Simulation summary

Formula	Symmetry	Case	Method	Remark	Result
a parallel bilayer of GaSe-type AlTe midway between AbbA BccB and AbbA CaaC stacking	-	sites lettered from the bottom, anions in capitals	rev-vdW-DF2	not checked against measurements; sensitive to the choice of valence shells	energy relative to AbbA BccB stacking 18.56 meV per unit cell; interlayer spacing between the facing atomic planes 3.614 Å
reaction RuCp2* → Ru(Cp)* + (Cp)* on Al-terminated RuAl(100) precovered with 3.1 CH3CH(CH2)CH3 per nm²	-	cell cross-section 1.61 nm^2	harmonic transition-state theory on RPBE//rev-vdW-DF2	DFT didn't follow the whole path; may be too fast, as any rise to the separated fragments isn't counted	log10 of the reaction probability per collision from the gas (300 °C, if the layer doesn't block it) -42.6
reaction of HF with Zr(OH)₂F–OZr(OH)₃ (model compound for ZrO₂) that cleaves the Zr–O linkage in aqueous solution	-	3 added explicit waters, c(etchant) = 1 mol/L, via initial addition of the new group to the metal	PBE0-D3(BJ)/SMD//B3LYP-D4	this method missed its lab check; the change with temperature is unreliable; the metal has fewer neighbors than in many solids, so may react far more easily than its film; the metal may hold too few waters; ωB97M-V's barriers on metals are below measured ones; forms with a further bridge, which can be much lower, were left out	log10 of the Eyring rate per bond in s⁻¹ (80 °C, 1 mol/L of etchant) 6.2
beta-Ga₂O₃	No. 12	C–Zn defect pair (CO–ZnGa), C1-symmetric configuration at the O (CN 3) and Ga (CN 4) positions, charge 0	RPBE at r2SCAN's lattice	-	bond length C-O (at the defect) 1.476 Å
CaTiO₃-based perovskite alloy with 1 La on the Ca sublattice and 1 Sc on the Ti sublattice per 8 formula units	-	one SQS supercell, lattice and ions fully relaxed	r2SCAN+rVV10	not checked against measurements; the perovskite cell's tilts and polarity may come from its cation order	energy relative to 0.875 perovskite CaTiO3 + 0.125 perovskite LaScO3 30.5 meV per formula unit
4H-SiC	No. 186	C–F defect pair (C_Si–Fᵢ), Si(h) site, total magnetization 1 μ_B (q = 0) and 0 μ_B (q = -1), metastable structure at q = -1	HISS + one-dimensional multiphonon theory with HSE06 coupling	one charge is never the lowest (negative U); the pair isn't bound at some charges; such values missed their lab check badly, and real capture can be far faster	direct multiphonon capture cross-section at 300 K (electron capture at charge 0) 1.2e-15 cm²
cubic Y₂O₃	No. 206	O–O defect pair (Oᵢ–Oᵢ), q = -1, S = 1/2, approximately C1 symmetry	DD-PBE0 on HSE06 geometries	this charge is never the stable one	net spin on all the O atoms 1.00 electrons; net spin on all the Y atoms 0.00 electrons
H interstitial in amorphous In-Ga-Mg-O (In:Ga:Mg = 1:1:1)	-	E_F at the CBM, referenced to ½H₂	HISS	a learned potential made the glass; not checked against measurements; some of its traps are shallow in r2SCAN, and may ionise in a larger cell	standard deviation over sites of the formation energy (charge -1) 0.44 eV
beta-Si3N4	P63/m	Bi on Si's site, charge -2, spin 1/2, about Cs symmetry, nucleus: N with 3 Si at 1.74 to 1.75 Å, 3.3 Å from the atom with the most spin, mean of 2 alike	DFT-HSE06	-	principal ¹⁴N hyperfine value (smallest in size) 3.32 MHz; principal ¹⁴N hyperfine value (middle in size) 3.36 MHz; principal ¹⁴N hyperfine value (largest in size) 5.48 MHz; core-polarization part of the isotropic ¹⁴N hyperfine coupling -0.58 MHz
a-GaZnO (Ga:Zn = 1:1)	-	O atom (bonded to 1 Ga and 3 Zn at 1.78 to 2.10 Å), defect-free, melt-quenched sample 6	HSE06 on r2SCAN geometries	such values missed their lab check; a learned potential made the glass	quadrupole coupling C_Q of ¹⁷O -2.55 MHz
hexagonal Ru	No. 194	substitutional Cu-Cu pair on Ru sites, 96 atoms in the defect-free supercell	RPBE on rescaled r2SCAN geometries	the same calculation in r2SCAN missed its lab check on indium's pairs in Cu and Ag	binding energy (of the most stable configuration found, positive if they attract) 0.217 eV
orthorhombic Ni₂Si	No. 62	W at the Ni position (WNi), lowest-energy inequivalent site, rich limits bounded by the elemental phases or spontaneous vacancy formation, competing compounds not considered	optB86b-vdW on r2SCAN geometries	not checked against measurements	solution energy (Ni-rich, W from bulk W) 1.45 eV; solution energy (Si-rich, W from bulk W) 0.64 eV
clean Mo(110)	-	band of the Mo-C stretch of C bonded to three Mo and O (one mode per cell) at the reacting site after the step CoCp(CO)2 → Co(C5H5)(CO)* + CO*, supercell cross-section 1.1 nm²	DFT-PBEsol	such values missed their lab check in r2SCAN+rVV10; the product may have lower forms	harmonic wavenumber 402 cm-1
GaN(10-10), with one F on each top Ga and one H on each top N	-	recoil ejection of H from the surface, kick along the outward normal to the H atom, which has 1 H-N bond to the surface and lies 0.65 Å below the highest atom, 0.99 nm² cell at 0 K	HSE06 on r2SCAN geometries	not checked against measurements	frozen-atom removal energy (to take neutral H far away with every atom frozen) 5.25 eV
baddeleyite (ZrO₂)	-	Ge–O defect pair (Ge_Zr–Oᵢ), charge +1, spin 1/2, about C1 symmetry, nucleus: O with 1 Ge at 1.86 Å and 2 Zr at 2.08 to 2.19 Å, 3.33 Å from the atom with the most spin	DFT-HSE06	-	principal ¹⁷O hyperfine value (smallest in size) -2.35 MHz; principal ¹⁷O hyperfine value (middle in size) -2.61 MHz; principal ¹⁷O hyperfine value (largest in size) -23.6 MHz; core-polarization part of the isotropic ¹⁷O hyperfine coupling 5.58 MHz
InP	-	Si–vacancy defect pair (SiIn–VIn), charge -1, C1 symmetry, local vibrational mode: the 2nd highest of 7	HSE06 at r2SCAN's lattice	-	harmonic wavenumber (64-site cell, one k-point) 408 cm-1
SiH₃SiH₂SiH₂ adsorbed at Ni/Si-terminated NiSi(111) with 1.3 nm⁻² of pre-adsorbed iPr-amd	-	1.54 nm² cell, iPr-amd: N,N'-diisopropylacetamidinate	RPBE//rev-vdW-DF2	the same calculation in rev-vdW-DF2 missed its lab check on clean surfaces; the clean surface's cell may differ in width	change in adsorption energy from the clean surface (positive if weaker) 0.94 eV
ordered Hf₀.₅Zr₀.₅O₂	No. 7	Al–W defect pair (AlZr–WHf), atomically ordered alloy, global-minimum geometry for each charge state q	DFT-HSE06	not checked against measurements	relaxation volume (charge +1, Fermi level at the valence band top) -7.3 Å³; relaxation volume (charge +1, Fermi level at the conduction band bottom) -5.5 Å³; slope of the formation energy with tensile biaxial strain in the (001) plane (charge +1, Fermi level at the valence band top) 120 meV/%; slope of the formation energy with tensile strain under uniaxial stress along [100] (charge +1, Fermi level at the valence band top) -53 meV/%
rhombohedral TiBaO₃	-	P interstitial defect (Pᵢ), at the chemical-potential limit giving the lowest formation energy, Δμ(P) = -0.31 eV (elemental reference)	r2SCAN with HSE06 band edges	a lower state may be missing; not checked against measurements	formation energy with Fermi level at valence band top (charge +4) -5.15 eV; formation energy with Fermi level at valence band top (charge +3) -4.46 eV; formation energy with Fermi level in mid gap 1.47 eV
one fluorine atom introduced into the amorphous Ru₃₇Ta₃₇N₂₆ structure	-	in one cell, at the highest saddle of the easiest endless path, with nearby atoms Ta 2.07, Ta 2.13, Ru 2.14, Ru 2.24 Å away	DFT-r2SCAN	a learned potential made the glass	Bader charge of F -0.81 e; rough partial volume of F 14.8 Å³; largest displacement of a host atom (one of Ta) 0.53 Å
the reaction SiH2I2* → SiHI2* + H* on Si-terminated NbSi2(10-12) precovered with 3.9 N(CH3)2 per nm²	-	1.53 nm² cell	RPBE//rev-vdW-DF2	the surface itself rearranges; a bond is so stretched that an adsorbate may be little more than its pieces; the layer rearranges into a higher form than its reference, and a lower one may exist; an adsorbed state may be short-lived; only an estimate, as no saddle converged	reverse activation barrier from the separately adsorbed products 1.32 eV
Si	-	F–O defect pair (Fᵢ–Oᵢ), total spin moment of 0 μB in the +1 charge state and 1 μB in the 0 charge state	HISS	one charge is never the lowest (negative U); from an extrapolated curve; such barriers missed their lab check, and real ones can be far lower	classical capture barrier from the configuration-coordinate curves (electron capture at charge +1) 0.08 eV; Marcus capture barrier (electron capture at charge +1) 0.08 eV; Marcus capture barrier (hole capture at charge 0) 0.39 eV
ZnInGaO4	R3m	P on Zn's site, ordered model, charge +3, no free-carrier scattering, 1e20 defects/cm³	PBEsol (partly with r2SCAN force constants) + T-matrix and Boltzmann transport	the same calculation in r2SCAN missed its lab check on dopants that give free carriers; the real, disordered material conducts heat much less well	mean phonon-defect scattering rate from the mass change alone (1.5 THz) 0.15 ns⁻¹
α-cristobalite SiO2(101) with 4.9 single silanols per nm²	-	band of the antisymmetric Hf-Cl stretch of Cl bonded to Hf (mixed with the skeletal bend at Si bonded to four O; 2 modes per cell) at the reacting site after the step Si-O-H* + HfCl4 → Si-O-HfCl3* + HCl (earlier: SiCl4 binds at O-H and loses Cl as HCl, then H2O replaces the grafted group's Cl with OH, releasing HCl (three times)), 1.6 nm² cell	r2SCAN+rVV10	the product may have lower forms; less sure, as it couples to atoms that were held	share of the named motion in the band 46 %